AlNbO6Zr (space group P321, No. 150) by hybrid DFT (HSE06) → calculated smallest valence-to-conduction band separation at the same k-point 4.87 eV